Calculated properties

| formula | case | method | remark | principal ¹⁷⁷Hf hyperfine value (smallest in size) [MHz] | principal ¹⁷⁷Hf hyperfine value (middle in size) [MHz] | principal ¹⁷⁷Hf hyperfine value (largest in size) [MHz] |
|---|---|---|---|---|---|---|
| monoclinic HfO2 | (Si_Hf + W_Hf) complex, charge +1, spin 1/2, about C1 symmetry, nucleus: Hf with 7 O at 2.07 to 2.24 Å, 3.47 Å from the atom with the most spin | HSE06 | hardly checked against measurements for such a metal; the isotropic part lacks core polarization | 8.88 | 9.57 | 11.0 |